| formula | system | theory | remark | transition level above valence band of amorphous SiO2 (0/-1) [eV] | transition level below conduction band of amorphous SiO2 (0/-1) [eV] |
|---|---|---|---|---|---|
| a Si dangling bond (backed by three C) near the interface of SiO2 on the polar faces of 4H-SiC | 0.8 Å into the 4H-SiC from interface 1, the Si face, (0001), of 4H-SiC against SiO2 | HSE06 | one site in one model; this method failed its lab check | 5.23 | 2.24 |